Calculated properties

- added V atom in a-W₂C, geometry-optimized from the largest cavities, site average: PBEsol on r2SCAN geometries (remark: not checked against measurements; a learned potential made the glass; the glass settled further at some sites) solution energy with bulk vanadium as the reference state -0.55 eV
- reaction hfac* → CF3C(O)CC(CF3)O* + H* on Al/Cu-terminated θ-CuAl2(101), hfac: hexafluoroacetylacetonate: optB88-vdW//rev-vdW-DF2 (remark: the same calculation in rev-vdW-DF2 missed its lab check; the surface itself rearranges) energy barrier for the surface reaction from the adsorbed initial state 1.63 eV
- diamond cubic Si [Fd-3m], Se on Si's site next to Zn on Si's site, net spin 1 μB at charge +1 and 0 μB at charge 0: DD-r2SCAN (remark: such values missed their lab check) vertical emission energy for radiative electron capture at charge state +1 1.00 eV, vertical photoionization energy for hole emission from charge state +1 0.15 eV
- cubic diamond (carbon), complex of magnesium at a substitutional site and tin at a substitutional site (Mg_C–Sn_C), charge +1, spin 1/2, about Cs symmetry, nucleus: C with 4 C at 1.52 to 1.55 Å, 2.37 Å from the atom with the most spin, mean of 4 alike: DD-PBE0 on HSE06 geometries A_iso(¹³C) 7.25 MHz, anisotropic ¹³C HFC A_aniso (A∥ = A_iso + 2A_aniso) 2.44 MHz, site spin magnetisation (Voronoi-cell integration) 0.016 electrons
- Y₂Si₂O₇ in the amorphous state, one Kr atom, at one cell's bottleneck, in a ring of 4 Y, 3 Si and 7 O atoms, centred 0.24 Å from the nearest atom of the undisturbed glass, closest contact Kr to O 2.57 Å: rev-vdW-DF2 on r2SCAN+rVV10 geometries (remark: not checked against measurements; a learned potential made the glass; bonds of the glass change; a lower path may be missing) gas permeation barrier, taken as the maximum insertion energy along the easiest path through the glass with respect to the free gas 4.52 eV, migration barrier from the lowest-energy site to the highest saddle point on the most favorable path through the glass 3.82 eV
- gaseous SnH2(PMe3), name: dihydrido(trimethylphosphine)tin: binary-encounter-Bethe (BEB) theory on G0W0 levels//ωB97X-D3(BJ) (remark: not checked against measurements) kiz (Maxwellian, Te = 2 eV) 1.6e-15 m³/s, kiz (Maxwellian, Te = 3 eV) 8.8e-15 m³/s, kiz (Maxwellian, Te = 5 eV) 4.2e-14 m³/s, kiz (Maxwellian, Te = 10 eV) 1.7e-13 m³/s
- bilayer of HfSSe (S-Hf-Se from the bottom) on GaSe sliding from AbbA BaC to AbbA CbA stacking, stacking written from the bottom layer up, anion sites capitalized, lattice mismatch fully accommodated by strain: r2SCAN+rVV10 (remark: not checked against measurements; the shear stress is rough) peak interlayer shear stress (out of AbbA CbA stacking) 326 MPa
- Cu diffusion along the coincidence interface of Ru(0001) with bcc Ta(110), near-coincidence match 6:5, rotated through 19.5°, Ta layer strained in plane by 0.2% and -1.8%: DFT-PBEsol (remark: the same calculation in r2SCAN missed its lab check; an idealized interface; metastable, as the host can rebuild around the defect) solute segregation energy from the preferred site in bulk ruthenium (negative for binding) -0.53 eV
- zincblende SiGe, complex of phosphorus on the germanium site and interstitial fluorine (P_Ge–Fᵢ), an ordered alloy, charge 0, C3v symmetry, local vibrational mode: the 3rd highest of 5, mostly of atoms other than the defect's F and P, 2-fold degenerate: DFT-r2SCAN harmonic vibrational frequency 421 cm^-1, ω_harm (64-site cell, 1 k-point) 424 cm^-1
- amorphous HfO₂/monolayer WSe₂ stack, W atom (bonded to 5 Se at 2.47 to 2.52 Å; 2.9 Å from the defect's centre; 3.0 Å into the monolayer WSe2 from the other interface) at a Se vacancy with added 2 F (charge -1; spin moment 1 μB; 1.3 Å into the monolayer WSe2 from the interface) in a stack: PBEsol ΔSCF on HSE06+D3(BJ) geometries (remark: atoms' shifts narrowly missed their lab check; one small model of the interface) initial-state part of the W 4f shift (relative to the mean line inside the monolayer WSe2 without the defect) -0.37 eV, final-state (screening) part of the W 4f shift (relative to the mean line inside the monolayer WSe2 without the defect) 0.00 eV
- Cl-covered GaN(0001) having three Cl atoms for each four uppermost Ga, ligand transfer Cl* + HCOOH → HCOO* + HCl, which hands HCOO to a top Ga atom (originally bonded to 3 N and 2 Cl), surface unit cell of 1.05 nm²: RPBE//r2SCAN+rVV10 (remark: not checked against measurements; includes a rearrangement after desorption; other bonds change too; the polar slab has an unscreened field; the product has a lower form) product desorption energy -0.91 eV
- α-AlF₃(011̄2), six-coordinated site, reaction Al* + 3 F* + SiCl4(g) → Al vacancy + AlF2Cl(g) + SiFCl3(g) at a top Al atom (originally bonded to 6 F), surface unit cell of 1.92 nm²: RPBE//r2SCAN+rVV10 (remark: r2SCAN+rVV10 missed its lab check on which materials etch) overall reaction energy per atom removed 3.05 eV
- nickel monoaluminide (NiAl) [Pm3̄m], vacancy-mediated migration of rhenium, occupying the Al lattice site, associated with a missing Al atom: PBEsol on r2SCAN geometries (remark: not checked against measurements; an upper bound; activation energies built on it missed their lab check) migration barrier in all three dimensions 2.33 eV, energy of the highest solute–vacancy exchange transition state above the lowest-energy solute–vacancy pair 1.71 eV
- reaction Me-amd* → CH3NC(CH3)NCH2* + H* on Ru(10-15) precovered with 23.6 B per nm², 1.35 nm² cell, Me-amd: N,N'-dimethylacetamidinate: RPBE//rev-vdW-DF2 (remark: the surface itself rearranges; the barrier may be far too high, as the path may not begin at the reactant's lowest pose; the search may have missed a lower arrangement of the layer; the barrier may be too low, as DFT didn't follow the whole path) reverse barrier referenced to the products adsorbed separately 2.47 eV
- Cu2O [Pn-3m], Mg on Cu's site, net spin 1 μB at charge 0 and 0 μB at charge -1, in a metastable form at charge 0: DD-r2SCAN offset ΔQ of the potential energy curve minima for charge states 0 and -1 3.98 amu^½ Å, largest atom displacement on changing charge state, 0/-1 0.30 Å
- amorphous In-Ga-Zn-O (In:Ga:Zn = 1:3:2), O atom (bonded to 2 Ga and 2 Zn; 3.16 Å from the defect) at an O vacancy holding one H (charge +1; as H on metal; the missing O was bonded to 1 Ga and 3 Zn; nearest metals Zn at 1.9 Å, Zn at 1.9 Å, Ga at 2.4 Å, Zn at 3.0 Å and Ga at 3.4 Å): LAK on r2SCAN geometries (remark: such values missed their lab check; a learned potential made the glass) ¹⁷O quadrupole coupling constant (C_Q) -2.50 MHz
- m-ZrO₂(1̄11) fluorinated to 18.0 F per nm², reaction Zr* + 4 F* + 2 PEt3(g) → Zr vacancy + ZrF4(PEt3)2(g) at a top Zr atom (originally bonded to 6 F; already out on the surface, 6.4 Å from its lattice site), rebuilt surface structure, A_cell = 1.33 nm²: rev-vdW-DF2//r2SCAN+rVV10 (remark: not checked against measurements; the surface has many rebuilt forms, and lower ones may exist; the surface is metastable, as it has a lower form) overall reaction energy per atom removed 0.43 eV
- Ge on Ga's site with added H near the interface of amorphous HfO2 on amorphous InGaZnO4, 2.9 Å into the amorphous InGaZnO4 from interface 1: DFT-HSE06 (remark: one site in one model) total spin moment in charge state 0 0.00 μB
- an O vacancy near the interface of orthorhombic Hf0.5Zr0.5O2(100) on amorphous Al2O3, 1.3 Å into the amorphous Al2O3 from interface 1, total charge 0, reaction: the O vacancy + H2 → 2 H on its cations: HISS (remark: one path at one site in one model; not checked against measurements) reverse barrier 2.35 eV
- amorphous In-Ga-Zn oxide (In:Ga:Zn = 2:1:2), O atom (bonded to 2 In, 1 Ga and 1 Zn at 2.02 to 2.16 Å), defect-free, quenched sample 6: r2SCAN with semicore states (remark: such values missed their lab check; a learned potential made the glass; the sign means little, as η is near 1) ¹⁷O quadrupole coupling constant (C_Q) 2.18 MHz
- ZrSiO₄ in the amorphous state, one triplet O2 molecule, static geometry at the minimum-energy site of one simulation cell, centre 2.52 Å from the closest atom of the guest-free glass, closest contact O···O = 2.63 Å: r2SCAN+rVV10 (remark: a learned potential made the glass; bonds of the glass change; the search can miss sites where the gas takes an electron or reacts) net AIM charge on the molecule -0.05 e, fraction of the free-molecule spin retained on the molecule 0.98, bond length of the molecule 1.226 Å, greatest distance moved by any atom of the glass 0.49 Å, strain energy stored in the glass 0.11 eV
- gaseous ZrCl3(dmae)⁻, doublet, anion of: trichloro(2-dimethylaminoethoxo)zirconium: ωB97X-D3(BJ) minimum Cl-Zr-N angle 82 °, ∠(Cl–Zr–N)_max 157 °, minimum Cl-Zr-O angle 98 °, ∠(Cl–Zr–O)_max 144 °, N–Zr–O interatomic angle 72 °
- Mo3Si [Pm-3n], Al on Mo's site: PBEsol on r2SCAN geometries (remark: not checked against measurements) dissolution energy of Al with elemental bulk Al and Mo as reference states 0.98 eV
- reaction Rh(EtCp)(cod)* + O* → Rh(cyclo[C(CHCH3)CHCHCHCH])(cod)* + OH* on Rh(211) precovered with 7.9 O per nm², 1.78 nm² cell, cod: 1,5-cyclooctadiene: rev-vdW-DF2 (remark: this method missed its lab check on clean surfaces' barriers; the layer rearranges into a higher form than its reference, and a lower one may exist) Ea relative to separately adsorbed reactants 1.39 eV
- hydrolytic cleavage of the gallium–oxygen bond of the Ga₂O₃ model compound Ga(OH)F(H₂O)-OGa(OH)₂(H₂O) by H₃O⁺ in aqueous acid, explicit solvation by 3 extra waters, 1 molar etchant, hydrolytic mechanism: r2SCAN-D4/SMD//B3LYP-D4 (remark: this method missed its lab check; the metal has fewer neighbors than in many solids, so may react far more easily than its film; the metal may hold too few waters; ωB97M-V's barriers on metals are below measured ones; forms with a further bridge, which can be much lower, were left out) Δ‡G at 25 °C (greatest increase from the reactants or any preceding local minimum) 48.7 kJ mol⁻¹, log10 of the reaction rate per bond in 1/s from the Eyring equation at 25 °C with 1 M etchant 4.3
- cubic yttria [Ia3̄], complex of fluorine on the oxygen site and nitrogen on the oxygen site (F_O–N_O), charge +1, spin 1/2, about C1 symmetry, nucleus: N with 4 Y at 2.31 to 2.48 Å, part of the defect and with the most spin: DFT-HSE06 p-orbital spin population in the atom's PAW sphere 0.516 electrons
- Ga₇AlAs₈ [F4̄3m], interstitial palladium (Pdᵢ), chemically ordered alloy, growth conditions giving the lowest formation energy, Δμ(Pd) = -0.75 eV with respect to elemental Pd: r2SCAN with HSE06 band edges (remark: a lower state may be missing; not checked against measurements) E_form at the VBM (q = +2) 2.06 eV, E_form at the VBM (q = 0) 1.95 eV, defect formation enthalpy with the Fermi energy at midgap 1.95 eV
- gas-phase protolysis Pt(CH3)3Cp + HCOOH → Pt(HCOO)(CH3)3 + CpH: r2SCAN-D4//ωB97X-D3(BJ) (remark: the same calculation in ωB97M-V missed its lab check on activation energies; the saddle lies below the separated products; part of the path wasn't followed, so the barrier may be higher) singlet TS enthalpy relative to isolated reactants (T = 298 K) 33.2 kJ mol⁻¹
- the reaction Ti(N(CH3)2)2Cl* → Ti(N(CH3)2)Cl* + N(CH3)2* on N/Ti-terminated TiN(100): harmonic transition-state theory on optB88-vdW//rev-vdW-DF2 (remark: the same calculation in rev-vdW-DF2 missed its lab check on barriers) log10 k_fwd (s⁻¹) at 200 °C -2.6, log10 k_fwd (s⁻¹) at 300 °C 0.2, log10 k_fwd (s⁻¹) at 400 °C 2.1, log10 of the reverse rate coefficient in s⁻¹ per surface site at 300 °C, for unit coverages of the reacting species 6.0
- the gas-phase ligand exchange BBr(CH3)2 + Al(CH3)3 → B(CH3)3 + Al(CH3)2Br: transition-state theory with Eckart tunneling on r2SCAN-D4//ωB97X-D3(BJ) (remark: not checked against measurements; overstated, as the saddle lies below the reactants) log10 k at 100 °C (high-pressure limit, k in cm³ molecule⁻¹ s⁻¹) -12.7, log10 k at 200 °C (high-pressure limit, k in cm³ molecule⁻¹ s⁻¹) -13.3, log10 k at 300 °C (high-pressure limit, k in cm³ molecule⁻¹ s⁻¹) -13.5, log10 k at 400 °C (high-pressure limit, k in cm³ molecule⁻¹ s⁻¹) -13.7
- monoclinic zirconium dioxide, complex of chlorine on the oxygen site and yttrium on the zirconium site (Cl_O–Y_Zr), charge +1, spin 1/2, on the O site with 3 Zr at a mean 2.09 Å, about C1 symmetry, nucleus: Cl with 2 O at 2.37 to 2.70 Å, 3 Zr at 2.47 to 3.03 Å and 1 Y at 2.74 Å, part of the defect, 2.37 Å from the atom with the most spin: PBEsol on HSE06 geometries (remark: this charge is never the stable one; the isotropic part lacks core polarization; in a test radical the isotropic part was over 25% off the all-electron value) ³⁵Cl isotropic HFCC 51.3 MHz, anisotropic ³⁵Cl hyperfine parameter b (A∥ = a + 2b) 31.5 MHz
- polar orthorhombic (Pca21) Hf₀.₅Zr₀.₅O₂ with Ga on 3.12% of the cation sites and F on 1.56% of the anion sites, σ = 0, single SQS configuration, Zr₁₆Hf₁₅GaO₆₃F: r2SCAN+rVV10 (remark: not checked against measurements) Hill-averaged bulk modulus 212 GPa, G_VRH 110 GPa